{"formula": "alpha-Al2O3", "sg": "R-3c", "case": "complex formed by Ga incorporated on the Al sublattice and Mg incorporated on the Al sublattice (GaAl–MgAl), charge 0, spin 1/2, about C1 symmetry, nucleus: O with 3 Al at 1.87 to 2.01 Å and 1 Ga at 1.89 Å, 2.85 Å from the atom with the most spin", "xc": "PBEsol on HSE06 geometries", "a_iso(¹⁷O) [MHz]": 0.50, "¹⁷O dipolar hyperfine coupling T (A∥ = a_iso + 2T) [MHz]": -4.84, "nuclear quadrupole coupling constant of ¹⁷O [MHz]": -2.91, "Voronoi atomic spin population ρ [electrons]": 0.028}